Within TASK, V_N near the interfaces of SiO$_2$ on polar-terminated GaN (GaN side of interface 2, the N-face (000-1) of GaN facing SiO$_2$, 5.9 Å in, 4 Ga neighbours) (remark: one site in one model; the same calculation in HSE06 missed its lab check) is found to have an effective correlation energy U (charge +1) of 2.53 eV and an effective correlation energy U (charge 0) of 0.06 eV.
Within r2SCAN, H_i in the interfacial region of Al$_2$O$_3$ on Ge(001) (2.2 Å into the amorphous Al2O3 from interface 2, the lower (001) face of Ge against Al2O3, bonded to 1 O at charge +1, bonded to 1 O at charge -1) (remark: one site in one model; the H stays a proton, with its electrons on the stack's own atoms; the same calculation in HSE06 missed its lab check) is found to have an effective correlation energy U (charge 0) of -0.83 eV.